DFT results

Ti₃GaC (Pm3̄m) by SCAN+rVV10 -> average volume per atom 14.1 Å3/atom